First-principles data

With transition-state theory on RPBE//r2SCAN+rVV10, we obtain for the etch step (*O)SiF3 + SF4(g) → *OSF3 + SiF4(g) (SF4 breaking the last Si-O back bond; once the site has reacted with 2 HF) on α-cristobalite SiO₂ cut along the (101) plane and hydroxylated to 4.9 Q³ Si–OH groups per nm² (simulation box with 1.63 nm² in-plane area) (remark: r2SCAN+rVV10 missed its lab check on barriers) a base-10 logarithm of the reaction rate in s⁻¹ per unoccupied site, starting from the gaseous reactant at 1 Torr and 25 °C of -33.7, a base-10 logarithm of the reaction rate in s⁻¹ per unoccupied site, starting from the gaseous reactant at 1 Torr and 250 °C of -19.8 and a base-10 logarithm of the reaction rate in s⁻¹ per unoccupied site, starting from the gaseous reactant at 1 Torr and 600 °C of -12.2.